Computed values

r2SCAN + T-matrix and Boltzmann transport predicts that a Zr dopant on a C site (Zr_C) in 4H-carborundum (4H polytype, quasi-cubic (k) C site, charge +1, 1 unpaired electron, Zr relaxed off the site, no free-carrier scattering, averaged over directions) (remark: this method missed its lab check on dopants that give free carriers; the defect's scattering is probably a little low; leaves out scattering by the defect's spin or reorientation; rough, as it's largely extrapolated to long waves) has a lattice thermal conductivity at 300 K (1e21 defects/cm³) of 50.0 W/(m K).